Relaxed structures from a DFT study of these cases:
- bis(ethylcyclopentadienyl)ruthenium adsorbed on a full inhibitor layer of acetone (bound by acetone → C3H5O* + ½ H2; 3.4 per nm²) on bare TiN(100)
- the reaction [C3H5O]* + Ru(EtCp)2 → EtCp* + [C3H5O]Ru(EtCp)* (Ru(EtCp)2 = bis(ethylcyclopentadienyl)ruthenium) at a full inhibitor layer of acetone (bound by acetone → C3H5O* + ½ H2; 3.4 per nm²) on bare TiN(100)
- bis(ethylcyclopentadienyl)ruthenium adsorbed on a full inhibitor layer of acetone (bound by acetone → C3H5O* + ½ H2; 3.4 per nm²), less one molecule per cell, on bare TiN(100)

They can include metastable forms and reference structures, such as a clean host or a free molecule. Learned potentials proposed many of the starting structures, and made any amorphous part.

A slab (C32H48N80O6RuTi80), relaxed in r2SCAN+rVV10 with the first 80 atoms held:
247
Lattice="13.3585 0 0 0 13.3585 0 0 0 30" pbc="T T F"
N 0 0 6
N 6.679 0 6
Ti 4.676 0.668 6
Ti 11.355 0.668 6
N 2.672 1.336 6
N 9.351 1.336 6
Ti 0.668 2.004 6
Ti 7.347 2.004 6
N 5.343 2.672 6
N 12.023 2.672 6
Ti 3.34 3.34 6
Ti 10.019 3.34 6
N 1.336 4.008 6
N 8.015 4.008 6
Ti 6.011 4.676 6
Ti 12.691 4.676 6
N 4.008 5.343 6
N 10.687 5.343 6
Ti 2.004 6.011 6
Ti 8.683 6.011 6
N 0 6.679 6
N 6.679 6.679 6
Ti 4.676 7.347 6
Ti 11.355 7.347 6
N 2.672 8.015 6
N 9.351 8.015 6
Ti 0.668 8.683 6
Ti 7.347 8.683 6
N 5.343 9.351 6
N 12.023 9.351 6
Ti 3.34 10.019 6
Ti 10.019 10.019 6
N 1.336 10.687 6
N 8.015 10.687 6
Ti 6.011 11.355 6
Ti 12.691 11.355 6
N 4.008 12.023 6
N 10.687 12.023 6
Ti 2.004 12.691 6
Ti 8.683 12.691 6
Ti 0 0 8.112
Ti 6.679 0 8.112
N 4.676 0.668 8.112
N 11.355 0.668 8.112
Ti 2.672 1.336 8.112
Ti 9.351 1.336 8.112
N 0.668 2.004 8.112
N 7.347 2.004 8.112
Ti 5.343 2.672 8.112
Ti 12.023 2.672 8.112
N 3.34 3.34 8.112
N 10.019 3.34 8.112
Ti 1.336 4.008 8.112
Ti 8.015 4.008 8.112
N 6.011 4.676 8.112
N 12.691 4.676 8.112
Ti 4.008 5.343 8.112
Ti 10.687 5.343 8.112
N 2.004 6.011 8.112
N 8.683 6.011 8.112
Ti 0 6.679 8.112
Ti 6.679 6.679 8.112
N 4.676 7.347 8.112
N 11.355 7.347 8.112
Ti 2.672 8.015 8.112
Ti 9.351 8.015 8.112
N 0.668 8.683 8.112
N 7.347 8.683 8.112
Ti 5.343 9.351 8.112
Ti 12.023 9.351 8.112
N 3.34 10.019 8.112
N 10.019 10.019 8.112
Ti 1.336 10.687 8.112
Ti 8.015 10.687 8.112
N 6.011 11.355 8.112
N 12.691 11.355 8.112
Ti 4.008 12.023 8.112
Ti 10.687 12.023 8.112
N 2.004 12.691 8.112
N 8.683 12.691 8.112
N 6.678 0.004 10.233
Ti 4.65 0.655 10.213
Ti 11.358 0.697 10.23
Ti 0.666 1.984 10.227
Ti 7.369 2.021 10.216
N 5.342 2.668 10.229
Ti 3.332 3.343 10.222
Ti 10.012 3.325 10.233
N 1.331 4.011 10.24
Ti 6.018 4.673 10.226
Ti 12.685 4.673 10.232
N 4.005 5.337 10.24
N 10.688 5.347 10.241
Ti 2.008 6.035 10.227
Ti 8.685 6.004 10.23
N 6.678 6.684 10.232
Ti 4.65 7.336 10.212
Ti 11.359 7.377 10.232
Ti 0.672 8.663 10.232
Ti 7.369 8.701 10.219
N 5.342 9.348 10.231
Ti 3.334 10.023 10.233
Ti 10.013 10.003 10.232
N 1.334 10.689 10.243
Ti 6.016 11.352 10.228
Ti 12.687 11.351 10.234
N 4.006 12.017 10.249
N 10.688 12.025 10.241
Ti 2.009 12.711 10.228
Ti 8.686 12.682 10.23
N 2.669 1.342 10.264
N 9.35 1.33 10.253
N 12.025 2.678 10.271
N 8.016 4.011 10.268
N 13.353 6.676 10.255
N 2.672 8.022 10.272
N 9.35 8.009 10.253
N 12.027 9.356 10.272
N 8.017 10.69 10.269
N 13.353 13.354 10.255
Ti 5.341 2.675 12.21
Ti 1.329 4.004 12.219
Ti 10.675 5.336 12.222
Ti 6.683 6.664 12.21
Ti 5.34 9.362 12.216
Ti 1.336 10.678 12.225
Ti 10.674 12.016 12.221
Ti 6.688 13.343 12.209
Ti 0.011 0.01 12.333
N 4.702 0.676 12.281
N 11.331 0.66 12.308
Ti 9.352 1.36 12.334
N 0.69 2.01 12.318
N 7.318 1.989 12.296
N 3.334 3.343 12.339
N 10.033 3.349 12.332
Ti 4.004 5.334 12.316
N 1.987 6.007 12.315
Ti 0.015 6.693 12.332
N 4.703 7.346 12.267
N 11.333 7.34 12.311
Ti 9.354 8.038 12.334
N 0.7 8.686 12.32
N 7.318 8.669 12.3
N 10.036 10.027 12.33
Ti 4.012 12.037 12.337
N 1.986 12.685 12.316
Ti 2.677 1.349 12.429
Ti 12.021 2.675 12.449
N 6.004 4.676 12.378
N 12.686 4.683 12.354
N 8.677 6.015 12.353
Ti 12.022 9.355 12.447
N 3.338 10.022 12.365
Ti 7.985 10.69 12.45
N 6.008 11.359 12.379
N 12.688 11.362 12.355
N 8.678 12.695 12.354
Ti 7.981 4.011 12.451
Ti 2.701 8.011 12.455
O 2.964 1.147 14.386
O 12.232 2.462 14.384
O 8.086 3.78 14.402
O 3.082 7.724 14.415
O 12.255 9.139 14.382
O 8.117 10.46 14.409
H 8.074 1.118 14.547
H 12.076 6.495 14.527
H 8.09 7.795 14.545
H 12.071 13.173 14.506
H 2.541 5.144 14.7
H 5.619 8.076 14.716
H 2.692 11.88 14.666
C 3.843 0.296 14.826
H 5.434 1.755 14.832
C 3.58 5.436 14.78
C 3.902 6.774 14.786
C 8.997 8.302 14.849
C 3.689 12.286 14.782
C 12.99 0.269 14.855
C 8.973 1.63 14.867
C 13.002 6.945 14.86
C 13.038 1.638 14.994
C 8.953 3 14.994
C 13.068 8.314 14.981
C 8.991 9.672 14.98
H 10.544 4.407 15.188
H 4.274 4.725 15.213
H 5.989 6.382 15.182
H 1.368 9.639 15.19
H 10.606 11.054 15.159
H 1.317 2.977 15.261
C 5.263 7.197 15.262
H 4.427 11.671 15.278
C 5.085 0.897 15.416
H 9.691 1.063 15.445
H 0.318 6.335 15.447
H 9.72 7.73 15.416
H 0.3 13.018 15.449
H 5.886 0.165 15.522
C 9.955 3.739 15.825
C 0.748 8.992 15.82
C 10.013 10.394 15.801
C 0.688 2.317 15.867
H 3.677 9.305 16.212
H 5.204 7.488 16.316
H 1.397 8.293 16.341
H 10.691 9.72 16.317
H 4.845 1.277 16.414
H 1.331 1.617 16.393
H 10.637 3.076 16.351
H 6.362 9.651 16.371
H 9.41 4.367 16.535
H 0.235 9.64 16.537
H 9.489 11.03 16.517
H 0.149 2.947 16.58
H 7.682 12.442 16.658
C 4.203 9.883 16.958
C 5.62 10.065 17.04
H 7.727 7.92 17.458
C 7.673 12.663 17.729
H 7.569 6.19 17.757
H 6.973 0.126 17.894
H 9.119 6.985 18.016
C 3.606 10.65 18.004
H 8.67 13.008 18.011
C 8.039 7.108 18.116
C 5.908 10.928 18.143
H 2.549 10.73 18.205
H 5.211 6.269 18.271
H 7.993 10.625 18.372
C 7.263 11.425 18.531
C 4.654 11.292 18.734
Ru 4.899 9.132 18.88
C 5.113 6.966 19.091
H 2.895 7.062 19.384
C 7.658 7.405 19.561
H 7.276 11.652 19.601
H 4.53 11.937 19.591
C 3.882 7.379 19.685
C 6.192 7.605 19.783
H 8.187 8.298 19.907
H 7.998 6.583 20.203
C 4.189 8.278 20.75
C 5.609 8.415 20.809
H 3.476 8.765 21.397
H 6.161 9.024 21.51

A slab (C32H48N80O6RuTi80), relaxed in r2SCAN+rVV10 with the first 80 atoms held:
247
Lattice="13.3585 0 0 0 13.3585 0 0 0 30" pbc="T T F"
N 0 0 6
N 6.679 0 6
Ti 4.676 0.668 6
Ti 11.355 0.668 6
N 2.672 1.336 6
N 9.351 1.336 6
Ti 0.668 2.004 6
Ti 7.347 2.004 6
N 5.343 2.672 6
N 12.023 2.672 6
Ti 3.34 3.34 6
Ti 10.019 3.34 6
N 1.336 4.008 6
N 8.015 4.008 6
Ti 6.011 4.676 6
Ti 12.691 4.676 6
N 4.008 5.343 6
N 10.687 5.343 6
Ti 2.004 6.011 6
Ti 8.683 6.011 6
N 0 6.679 6
N 6.679 6.679 6
Ti 4.676 7.347 6
Ti 11.355 7.347 6
N 2.672 8.015 6
N 9.351 8.015 6
Ti 0.668 8.683 6
Ti 7.347 8.683 6
N 5.343 9.351 6
N 12.023 9.351 6
Ti 3.34 10.019 6
Ti 10.019 10.019 6
N 1.336 10.687 6
N 8.015 10.687 6
Ti 6.011 11.355 6
Ti 12.691 11.355 6
N 4.008 12.023 6
N 10.687 12.023 6
Ti 2.004 12.691 6
Ti 8.683 12.691 6
Ti 0 0 8.112
Ti 6.679 0 8.112
N 4.676 0.668 8.112
N 11.355 0.668 8.112
Ti 2.672 1.336 8.112
Ti 9.351 1.336 8.112
N 0.668 2.004 8.112
N 7.347 2.004 8.112
Ti 5.343 2.672 8.112
Ti 12.023 2.672 8.112
N 3.34 3.34 8.112
N 10.019 3.34 8.112
Ti 1.336 4.008 8.112
Ti 8.015 4.008 8.112
N 6.011 4.676 8.112
N 12.691 4.676 8.112
Ti 4.008 5.343 8.112
Ti 10.687 5.343 8.112
N 2.004 6.011 8.112
N 8.683 6.011 8.112
Ti 0 6.679 8.112
Ti 6.679 6.679 8.112
N 4.676 7.347 8.112
N 11.355 7.347 8.112
Ti 2.672 8.015 8.112
Ti 9.351 8.015 8.112
N 0.668 8.683 8.112
N 7.347 8.683 8.112
Ti 5.343 9.351 8.112
Ti 12.023 9.351 8.112
N 3.34 10.019 8.112
N 10.019 10.019 8.112
Ti 1.336 10.687 8.112
Ti 8.015 10.687 8.112
N 6.011 11.355 8.112
N 12.691 11.355 8.112
Ti 4.008 12.023 8.112
Ti 10.687 12.023 8.112
N 2.004 12.691 8.112
N 8.683 12.691 8.112
N 6.677 0.004 10.232
Ti 4.648 0.655 10.215
Ti 11.358 0.698 10.231
Ti 0.666 1.984 10.229
Ti 7.37 2.023 10.217
N 5.342 2.668 10.229
Ti 3.332 3.344 10.223
Ti 10.012 3.325 10.234
N 1.332 4.011 10.239
Ti 6.018 4.673 10.227
Ti 12.685 4.672 10.233
N 4.006 5.337 10.241
N 10.688 5.347 10.241
Ti 2.008 6.036 10.228
Ti 8.685 6.003 10.232
N 6.678 6.684 10.232
Ti 4.649 7.335 10.212
Ti 11.36 7.377 10.233
Ti 0.671 8.663 10.232
Ti 7.369 8.702 10.219
N 5.343 9.348 10.23
Ti 3.334 10.023 10.232
Ti 10.013 10.003 10.234
N 1.334 10.69 10.242
Ti 6.017 11.351 10.228
Ti 12.687 11.35 10.234
N 4.006 12.017 10.249
N 10.688 12.025 10.24
Ti 2.009 12.712 10.228
Ti 8.685 12.681 10.23
N 2.669 1.342 10.266
N 9.35 1.33 10.254
N 12.025 2.678 10.273
N 8.016 4.012 10.27
N 13.353 6.675 10.255
N 2.672 8.022 10.273
N 9.351 8.009 10.254
N 12.027 9.356 10.274
N 8.017 10.69 10.271
N 13.353 13.354 10.256
Ti 5.34 2.676 12.211
Ti 1.33 4.003 12.219
Ti 10.674 5.337 12.222
Ti 6.683 6.664 12.211
Ti 5.341 9.361 12.214
Ti 1.335 10.679 12.223
Ti 10.674 12.015 12.221
Ti 6.686 13.343 12.209
Ti 0.011 0.01 12.332
N 4.701 0.674 12.284
N 11.331 0.659 12.308
Ti 9.352 1.358 12.334
N 0.691 2.01 12.319
N 7.318 1.989 12.295
N 3.335 3.343 12.34
N 10.033 3.349 12.334
Ti 4.004 5.336 12.317
N 1.987 6.006 12.316
Ti 0.017 6.691 12.332
N 4.702 7.346 12.265
N 11.333 7.339 12.311
Ti 9.353 8.039 12.334
N 0.701 8.686 12.32
N 7.319 8.668 12.3
N 10.037 10.027 12.332
Ti 4.012 12.035 12.335
N 1.985 12.685 12.314
Ti 2.679 1.349 12.433
Ti 12.019 2.676 12.449
N 6.004 4.677 12.377
N 12.687 4.684 12.354
N 8.677 6.015 12.354
Ti 12.022 9.354 12.446
N 3.338 10.023 12.362
Ti 7.984 10.69 12.448
N 6.007 11.358 12.379
N 12.688 11.362 12.354
N 8.678 12.694 12.353
Ti 7.981 4.01 12.45
Ti 2.699 8.014 12.454
O 2.963 1.14 14.385
O 12.229 2.463 14.384
O 8.086 3.776 14.402
O 3.079 7.734 14.41
O 12.261 9.138 14.38
O 8.113 10.461 14.407
H 8.064 1.111 14.536
H 12.077 6.495 14.529
H 12.07 13.173 14.511
H 8.092 7.799 14.568
H 2.556 5.151 14.712
H 5.609 8.112 14.702
H 2.656 11.878 14.651
C 3.826 0.278 14.841
H 5.461 1.682 14.837
C 3.593 5.451 14.783
C 3.906 6.791 14.78
C 3.655 12.271 14.795
C 12.988 0.272 14.858
C 8.963 1.62 14.861
C 13.005 6.944 14.859
C 8.999 8.31 14.864
C 13.035 1.64 14.995
C 8.946 2.989 14.995
C 13.073 8.313 14.98
C 8.996 9.681 14.977
H 10.627 11.048 15.107
H 10.536 4.394 15.213
H 4.293 4.749 15.221
H 6 6.42 15.155
C 5.266 7.227 15.244
H 1.376 9.634 15.191
H 1.313 2.98 15.258
H 4.373 11.644 15.305
H 9.676 1.049 15.442
H 0.318 6.333 15.449
H 9.729 7.744 15.429
C 5.062 0.868 15.452
H 0.298 13.022 15.453
H 5.835 0.12 15.626
C 9.945 3.717 15.839
C 0.753 8.989 15.821
C 10.029 10.415 15.772
C 0.687 2.32 15.865
H 5.218 7.514 16.3
H 1.401 8.288 16.339
H 3.769 9.354 16.335
H 6.436 9.846 16.264
H 10.703 9.751 16.305
H 4.796 1.313 16.415
H 1.332 1.62 16.388
H 10.624 3.049 16.36
H 0.243 9.638 16.538
H 9.518 11.08 16.471
H 0.151 2.95 16.58
H 9.398 4.336 16.555
H 7.729 12.537 16.681
C 5.75 10.139 17.047
C 4.342 9.88 17.086
H 8.558 8.51 17.828
C 7.75 12.728 17.756
H 6.673 6.534 17.9
H 7.009 0.141 17.972
H 8.735 13.128 18.006
H 9.042 6.873 18.248
C 6.106 10.888 18.217
C 3.821 10.47 18.277
H 8.222 10.699 18.316
H 4.045 6.325 18.458
C 7.455 11.446 18.538
C 9.025 7.904 18.607
H 2.789 10.451 18.594
H 10.061 8.228 18.721
C 6.174 6.954 18.761
Ru 5.292 8.949 18.808
C 4.905 11.088 18.972
C 4.781 6.842 19.056
H 7.515 11.641 19.612
C 6.804 7.715 19.798
C 8.264 8.022 19.921
H 4.841 11.615 19.912
C 4.537 7.533 20.282
H 8.38 9.029 20.334
H 8.708 7.343 20.66
C 5.781 8.07 20.736
H 3.584 7.632 20.777
H 5.932 8.647 21.636

A slab (C32H48N80O6RuTi80), relaxed in r2SCAN+rVV10 with the first 80 atoms held:
247
Lattice="13.3585 0 0 0 13.3585 0 0 0 30" pbc="T T F"
N 0 0 6
N 6.679 0 6
Ti 4.676 0.668 6
Ti 11.355 0.668 6
N 2.672 1.336 6
N 9.351 1.336 6
Ti 0.668 2.004 6
Ti 7.347 2.004 6
N 5.343 2.672 6
N 12.023 2.672 6
Ti 3.34 3.34 6
Ti 10.019 3.34 6
N 1.336 4.008 6
N 8.015 4.008 6
Ti 6.011 4.676 6
Ti 12.691 4.676 6
N 4.008 5.343 6
N 10.687 5.343 6
Ti 2.004 6.011 6
Ti 8.683 6.011 6
N 0 6.679 6
N 6.679 6.679 6
Ti 4.676 7.347 6
Ti 11.355 7.347 6
N 2.672 8.015 6
N 9.351 8.015 6
Ti 0.668 8.683 6
Ti 7.347 8.683 6
N 5.343 9.351 6
N 12.023 9.351 6
Ti 3.34 10.019 6
Ti 10.019 10.019 6
N 1.336 10.687 6
N 8.015 10.687 6
Ti 6.011 11.355 6
Ti 12.691 11.355 6
N 4.008 12.023 6
N 10.687 12.023 6
Ti 2.004 12.691 6
Ti 8.683 12.691 6
Ti 0 0 8.112
Ti 6.679 0 8.112
N 4.676 0.668 8.112
N 11.355 0.668 8.112
Ti 2.672 1.336 8.112
Ti 9.351 1.336 8.112
N 0.668 2.004 8.112
N 7.347 2.004 8.112
Ti 5.343 2.672 8.112
Ti 12.023 2.672 8.112
N 3.34 3.34 8.112
N 10.019 3.34 8.112
Ti 1.336 4.008 8.112
Ti 8.015 4.008 8.112
N 6.011 4.676 8.112
N 12.691 4.676 8.112
Ti 4.008 5.343 8.112
Ti 10.687 5.343 8.112
N 2.004 6.011 8.112
N 8.683 6.011 8.112
Ti 0 6.679 8.112
Ti 6.679 6.679 8.112
N 4.676 7.347 8.112
N 11.355 7.347 8.112
Ti 2.672 8.015 8.112
Ti 9.351 8.015 8.112
N 0.668 8.683 8.112
N 7.347 8.683 8.112
Ti 5.343 9.351 8.112
Ti 12.023 9.351 8.112
N 3.34 10.019 8.112
N 10.019 10.019 8.112
Ti 1.336 10.687 8.112
Ti 8.015 10.687 8.112
N 6.011 11.355 8.112
N 12.691 11.355 8.112
Ti 4.008 12.023 8.112
Ti 10.687 12.023 8.112
N 2.004 12.691 8.112
N 8.683 12.691 8.112
N 6.675 0.001 10.234
Ti 4.65 0.656 10.216
Ti 11.359 0.704 10.228
Ti 0.67 1.985 10.229
Ti 7.37 2.021 10.213
N 5.342 2.667 10.229
Ti 3.33 3.338 10.222
Ti 10.013 3.326 10.233
N 1.333 4.011 10.242
Ti 6.015 4.673 10.224
Ti 12.681 4.658 10.229
N 4.01 5.34 10.242
N 10.689 5.348 10.242
Ti 2.021 6.033 10.229
Ti 8.689 6.003 10.228
N 6.679 6.686 10.228
N 13.353 6.674 10.25
Ti 4.653 7.351 10.217
Ti 11.352 7.383 10.225
Ti 0.667 8.675 10.227
Ti 7.363 8.706 10.226
N 5.342 9.349 10.239
Ti 3.337 10.012 10.249
Ti 10.015 10.003 10.224
N 1.336 10.69 10.244
Ti 6.011 11.344 10.236
Ti 12.687 11.348 10.225
N 10.687 12.029 10.236
Ti 2.009 12.71 10.233
Ti 8.681 12.683 10.226
N 2.67 1.34 10.267
N 9.35 1.331 10.251
N 12.026 2.676 10.272
N 8.017 4.012 10.265
N 2.667 8.02 10.274
N 9.347 8.011 10.251
N 12.027 9.357 10.266
N 8.016 10.692 10.267
N 4.004 12.015 10.254
N 13.353 13.354 10.255
Ti 5.341 2.674 12.21
Ti 1.335 4.007 12.225
Ti 10.677 5.333 12.226
Ti 6.689 6.665 12.198
Ti 1.331 10.673 12.228
Ti 10.673 12.021 12.212
Ti 6.687 13.342 12.209
Ti 0.012 0.006 12.331
N 4.701 0.673 12.291
N 11.329 0.661 12.301
Ti 9.35 1.361 12.331
N 0.69 2.007 12.323
N 7.319 1.988 12.293
N 10.034 3.349 12.33
Ti 4.017 5.337 12.314
N 1.987 5.989 12.314
Ti 13.345 6.691 12.264
N 11.343 7.346 12.322
N 4.694 7.356 12.277
Ti 9.364 8.034 12.333
N 0.681 8.675 12.325
N 7.324 8.673 12.296
Ti 5.335 9.356 12.259
N 10.037 10.03 12.306
N 12.685 11.367 12.337
Ti 4.004 12.038 12.334
N 1.985 12.685 12.324
N 8.679 12.699 12.346
Ti 2.679 1.347 12.435
N 3.34 3.352 12.354
Ti 7.98 4.014 12.447
N 6.016 4.673 12.356
N 12.688 4.687 12.365
N 8.679 6.016 12.351
N 3.325 10.014 12.384
Ti 7.998 10.69 12.446
N 6.01 11.361 12.384
Ti 12.024 2.67 12.451
Ti 2.68 7.996 12.459
Ti 12.021 9.372 12.486
O 2.97 1.169 14.392
O 12.223 2.431 14.389
O 8.082 3.78 14.396
O 2.809 7.586 14.414
H 8.084 7.852 14.428
O 12.197 9.298 14.371
O 8.229 10.515 14.387
H 8.077 1.118 14.544
H 5.229 6.449 14.537
H 11.995 13.133 14.468
H 4.517 9.581 14.577
H 11.541 6.783 14.721
H 6.005 8.58 14.661
H 2.597 11.919 14.689
C 12.914 0.207 14.84
H 5.485 1.647 14.84
C 4.374 5.831 14.766
C 8.981 8.309 14.827
C 3.806 0.296 14.876
C 8.975 1.633 14.864
H 1.153 5.552 14.926
C 3.126 6.399 14.865
C 3.597 12.296 14.862
C 12.99 1.572 15.001
C 8.953 3.004 14.987
C 8.991 9.671 15.028
H 10.564 4.389 15.165
C 12.75 8.443 15.215
C 5.419 9.36 15.16
H 6.052 10.244 15.206
H 1.322 2.813 15.304
H 4.566 4.89 15.267
C 12.38 7.144 15.298
H 9.695 1.069 15.442
H 4.295 11.662 15.389
H 0.193 12.935 15.447
C 5.054 0.872 15.484
H 9.595 7.694 15.469
H 1.288 9.386 15.466
H 10.528 11.063 15.538
C 2.041 5.634 15.556
H 5.807 0.11 15.691
C 9.956 3.748 15.812
C 0.643 2.204 15.903
H 2.384 4.647 15.861
C 9.902 10.312 16.027
H 12.806 6.501 16.052
C 0.445 9.06 16.083
H 4.791 1.363 16.425
H 10.621 3.089 16.364
H 1.736 6.19 16.447
H 1.229 1.474 16.455
H 9.412 4.404 16.496
H 4.314 8.046 16.456
H 10.536 9.585 16.53
H 0.119 2.872 16.593
C 5.01 8.88 16.552
H 0.03 9.94 16.581
H 6.545 6.357 16.665
H 0.821 8.364 16.833
H 9.28 10.827 16.765
H 4.474 9.683 17.067
C 6.848 7.186 17.288
C 6.19 8.458 17.361
C 7.968 7.204 18.171
H 8.661 6.394 18.336
H 2.88 7.689 18.297
C 6.926 9.259 18.294
H 6.689 10.278 18.566
C 8.016 8.486 18.796
H 1.934 9.872 18.886
H 4.183 5.342 19.12
H 3.68 9.962 19.16
Ru 6.126 7.504 19.311
C 2.86 7.969 19.356
H 8.752 8.815 19.514
C 2.756 9.483 19.488
C 4.581 6.064 19.818
H 1.958 7.506 19.775
C 4.064 7.384 20.027
H 2.578 9.777 20.524
C 5.697 5.867 20.686
H 6.291 4.969 20.764
C 4.88 7.998 21.033
C 5.883 7.065 21.438
H 4.756 8.996 21.423
H 6.64 7.235 22.187

A slab (C29H43N80O5RuTi80), relaxed in r2SCAN+rVV10 with the first 80 atoms held:
238
Lattice="13.3585 0 0 0 13.3585 0 0 0 27.5" pbc="T T F"
N 0 0 6
N 6.679 0 6
Ti 4.676 0.668 6
Ti 11.355 0.668 6
N 2.672 1.336 6
N 9.351 1.336 6
Ti 0.668 2.004 6
Ti 7.347 2.004 6
N 5.343 2.672 6
N 12.023 2.672 6
Ti 3.34 3.34 6
Ti 10.019 3.34 6
N 1.336 4.008 6
N 8.015 4.008 6
Ti 6.011 4.676 6
Ti 12.691 4.676 6
N 4.008 5.343 6
N 10.687 5.343 6
Ti 2.004 6.011 6
Ti 8.683 6.011 6
N 0 6.679 6
N 6.679 6.679 6
Ti 4.676 7.347 6
Ti 11.355 7.347 6
N 2.672 8.015 6
N 9.351 8.015 6
Ti 0.668 8.683 6
Ti 7.347 8.683 6
N 5.343 9.351 6
N 12.023 9.351 6
Ti 3.34 10.019 6
Ti 10.019 10.019 6
N 1.336 10.687 6
N 8.015 10.687 6
Ti 6.011 11.355 6
Ti 12.691 11.355 6
N 4.008 12.023 6
N 10.687 12.023 6
Ti 2.004 12.691 6
Ti 8.683 12.691 6
Ti 0 0 8.112
Ti 6.679 0 8.112
N 4.676 0.668 8.112
N 11.355 0.668 8.112
Ti 2.672 1.336 8.112
Ti 9.351 1.336 8.112
N 0.668 2.004 8.112
N 7.347 2.004 8.112
Ti 5.343 2.672 8.112
Ti 12.023 2.672 8.112
N 3.34 3.34 8.112
N 10.019 3.34 8.112
Ti 1.336 4.008 8.112
Ti 8.015 4.008 8.112
N 6.011 4.676 8.112
N 12.691 4.676 8.112
Ti 4.008 5.343 8.112
Ti 10.687 5.343 8.112
N 2.004 6.011 8.112
N 8.683 6.011 8.112
Ti 0 6.679 8.112
Ti 6.679 6.679 8.112
N 4.676 7.347 8.112
N 11.355 7.347 8.112
Ti 2.672 8.015 8.112
Ti 9.351 8.015 8.112
N 0.668 8.683 8.112
N 7.347 8.683 8.112
Ti 5.343 9.351 8.112
Ti 12.023 9.351 8.112
N 3.34 10.019 8.112
N 10.019 10.019 8.112
Ti 1.336 10.687 8.112
Ti 8.015 10.687 8.112
N 6.011 11.355 8.112
N 12.691 11.355 8.112
Ti 4.008 12.023 8.112
Ti 10.687 12.023 8.112
N 2.004 12.691 8.112
N 8.683 12.691 8.112
N 6.676 0.004 10.23
Ti 4.646 0.658 10.213
Ti 11.356 0.7 10.229
Ti 0.671 1.978 10.233
Ti 7.369 2.02 10.212
N 5.342 2.668 10.23
Ti 3.334 3.344 10.227
Ti 10.013 3.332 10.242
N 1.333 4.007 10.241
Ti 6.019 4.673 10.227
Ti 12.683 4.662 10.23
N 4.01 5.337 10.246
N 10.688 5.343 10.249
Ti 2.017 6.027 10.229
Ti 8.691 6.003 10.233
N 6.679 6.681 10.234
Ti 4.647 7.337 10.214
Ti 11.342 7.357 10.234
Ti 0.692 8.664 10.233
Ti 7.373 8.692 10.216
N 5.343 9.347 10.23
N 12.026 9.356 10.243
Ti 3.331 10.025 10.227
Ti 9.991 10.008 10.219
N 1.333 10.69 10.245
Ti 6.017 11.35 10.224
Ti 12.696 11.374 10.235
N 4.006 12.017 10.247
N 10.689 12.026 10.235
Ti 2.009 12.707 10.231
Ti 8.689 12.687 10.225
N 13.354 0 10.257
N 2.67 1.34 10.27
N 9.351 1.333 10.252
N 12.025 2.676 10.274
N 8.018 4.012 10.272
N 13.355 6.675 10.251
N 2.674 8.02 10.268
N 9.35 8.008 10.251
N 8.01 10.692 10.261
Ti 5.339 2.677 12.212
Ti 1.337 3.999 12.22
Ti 10.683 5.353 12.245
Ti 6.694 6.666 12.21
Ti 12.035 9.35 12.228
Ti 5.343 9.356 12.211
Ti 1.33 10.676 12.234
Ti 10.676 12.013 12.216
Ti 6.682 13.344 12.203
Ti 0.005 0.008 12.338
N 4.702 0.671 12.286
N 11.333 0.659 12.313
Ti 9.353 1.349 12.334
N 0.694 2.009 12.322
N 7.317 1.986 12.282
N 10.033 3.348 12.345
Ti 4.02 5.351 12.325
N 1.991 6.001 12.324
Ti 0.001 6.691 12.269
N 4.708 7.35 12.273
Ti 9.358 8.048 12.347
N 7.322 8.67 12.298
N 3.339 10.021 12.349
N 10.038 10.032 12.307
Ti 4.015 12.023 12.326
N 1.986 12.682 12.316
N 8.678 12.692 12.343
Ti 2.687 1.334 12.442
Ti 12.016 2.678 12.444
N 3.338 3.343 12.353
N 6.01 4.677 12.374
N 12.694 4.686 12.354
N 8.68 6.014 12.361
N 11.355 7.358 12.381
Ti 2.682 8.023 12.424
N 0.671 8.685 12.387
Ti 7.977 10.7 12.416
N 12.684 11.349 12.388
N 6.005 11.357 12.375
Ti 7.987 4.002 12.451
O 2.989 1.085 14.4
O 12.223 2.491 14.391
O 8.047 3.706 14.408
O 3.04 7.78 14.409
O 8.09 10.469 14.404
H 7.988 1.016 14.469
H 12.07 13.208 14.551
H 2.763 5.147 14.732
H 1.079 6.691 14.735
H 8.061 7.836 14.706
H 5.589 8.306 14.653
H 2.628 11.823 14.658
C 8.879 1.514 14.824
H 5.494 1.575 14.835
C 3.761 5.558 14.814
C 3.935 6.926 14.815
C 9.019 8.329 14.806
C 9.054 9.707 14.829
H 10.37 11.399 14.841
C 3.63 12.2 14.816
C 3.834 0.204 14.853
C 12.994 0.307 14.879
C 13.052 1.677 14.988
C 8.868 2.88 14.998
H 1.383 2.966 15.136
H 0.322 9.889 15.051
H 12.457 4.877 15.173
H 4.523 4.932 15.263
C 0.167 6.846 15.299
C 5.222 7.52 15.32
H 9.823 7.779 15.276
H 11.168 9.859 15.303
H 4.342 11.547 15.306
H 9.566 0.927 15.42
H 10.369 4.327 15.352
C 10.251 10.445 15.363
C 5.091 0.767 15.453
H 5.998 6.764 15.458
H 0.322 13.065 15.462
H 5.856 0.006 15.612
C 12.494 5.886 15.562
C 0.737 2.377 15.798
H 1.699 9.091 15.776
C 9.84 3.554 15.909
C 0.648 9.333 15.948
C 13.227 8.056 16.014
H 10.56 2.869 16.35
H 5.04 8.004 16.283
H 4.844 1.214 16.421
H 1.368 1.695 16.363
C 11.55 6.5 16.443
H 10.073 10.69 16.415
H 0.238 3.087 16.462
H 9.268 4.053 16.696
C 12.004 7.826 16.725
H 10.654 6.047 16.837
H 1.136 11.108 17.086
C 0.489 10.232 17.167
H 12.821 10.59 17.277
Ru 0.102 6.399 17.449
H 3.57 6.907 17.372
H 11.504 8.533 17.37
H 2.345 4.535 17.583
H 0.754 9.691 18.078
C 1.696 5.123 18.218
H 2.922 8.315 18.197
C 3.176 7.258 18.327
C 1.945 6.473 18.627
H 13.344 3.737 18.651
C 0.449 4.704 18.774
H 5.142 7.668 19.169
C 0.841 6.88 19.44
C 4.24 7.105 19.416
C 13.276 5.794 19.529
H 4.516 6.056 19.539
H 0.726 7.849 19.903
H 12.34 5.796 20.067
H 3.868 7.466 20.377
